Computed values

hexagonal Sr₄Ta₂O₉ (P6₃/m) was studied in SG4, where its theoretical minimum direct band gap equals 4.396 eV. Within r²SCAN0+SOC, tetragonal ordered Cs₀.₅Rb₀.₅HCl₂ (I422) is found to have a theoretical E_gap of 7.69 eV.